{"compound": "LaCa2NaS4", "space_group": "I4/mmm, no. 139", "method": "HSEsol", "calculated least direct gap [eV]": 3.13, "density [g/cm³]": 3.28, "energy above competing phases [meV/atom]": 14}